Computed values

When Sr4Sn2Bi5 (space group P2/m, monoclinic) is calculated with PBEsol (remark: without LO-TO splitting), the highest zone-center phonon is 159 cm-1.
We ran HSE06 on CsRb2MgBr5 (space group Immm) and found that its lattice constant a is 5.317 Å, its lattice constant b is 8.000 Å and its lattice constant c is 16.07 Å.
We ran PBEsol on Sr3In3SnGe2H3 (space group R3) and found that its formation energy is -0.43 eV/atom.
We ran PBEsol on the (001) face of ZnSi2O5 (space group Cmcm, orthorhombic) (film thickness 4.9 Å) and found that its ionization potential is 7.21 eV.
We ran HSE06 on Ca2Zn3GaGe4 (space group C222, orthorhombic) and found that its density of states within about 0.4 eV of the Fermi level is 0.179 states/eV per atom.
When a neutral Ir-on-U antisite in UIrSn (space group P-62m) (27-atom cell) is calculated with PBEsol, the density of states within about 0.4 eV of the Fermi level is 1.600 states/eV per atom, the spin polarisation near the Fermi level is 62.59 %, the net spin moment of the cell is 12.67 μB and the largest spin moment on one atom is 1.681 μB.
We ran HSE06 on W substituting for Mo in ZnMoO4 (space group P2/c) (1 in 4) and found that its calculated widest gap near the Fermi level is 3.689 eV and its calculated gap between filled and empty levels is 3.689 eV. Experimentally, undoped ZnMoO4 (wolframite, P2/c) has a band gap of 3.22 eV.
We ran r2SCAN on Zr_Sr in Sr3Ta4O12 (space group Im-3, cubic) (site fraction 1/6) (remark: doubtful) and found that its substitution energy is 4.48 eV.
We ran r2SCAN on Ir_Sr in cubic strontium titanate (space group Pm-3m, cubic) (site fraction 1/8) (remark: doubtful: the cell's symmetry or starting geometry may have kept it from a lower structure) and found that its net spin moment of the cell is 3 μB and its largest spin moment on one atom is 2.463 μB.
When the (10-10) face of La2CrAl3 (space group P63/mmc, hexagonal) (film thickness 4.9 Å) is calculated with PBEsol, the surface energy is 1.08 J/m2.
When the (100) face of AgCu2Al (space group Pmmn, orthorhombic) (film thickness 8.6 Å) is calculated with HSE06, the density of states within about 0.2 eV of the Fermi level is 0.306 states/eV per atom.
We ran HSE06 on MgV2O5 (space group Cmcm, orthorhombic) and found that its calculated band gap is 3.51 eV.